{"compound": "Be3S2Se", "space_group": "Pmn21, no. 31", "system": "H interstitial defect", "method": "the study of a defect (r2SCAN, against HSE06's band edges)", "E_form (mid-gap Fermi level, growth conditions favoring the defect) [eV]": 2.52}
{"compound": "Cs2Te", "space_group": "Pnma, no. 62", "system": "substitutional Sb impurity at the Te site", "method": "the study of a defect (r2SCAN+rVV10, against HSE06's band edges)", "E_form (mid-gap Fermi level, growth conditions favoring the defect) [eV]": 0.64}
{"compound": "CsMgTaO4", "space_group": "I-4", "system": "Al on Mg's site", "method": "the study of a defect (r2SCAN, against HSE06's band edges, with one trapped carrier's self-interaction removed)", "E_form (mid-gap Fermi level, growth conditions favoring the defect) [eV]": -1.45}
{"compound": "Sc4Hf3O12", "space_group": "P1", "system": "interstitial Cu", "method": "the study of a defect (r2SCAN, against HSE06's band edges)", "E_form (mid-gap Fermi level, growth conditions favoring the defect) [eV]": 2.83, "formation energy of interstitial Cu at mid-gap, referenced to elemental Cu [eV]": 2.83}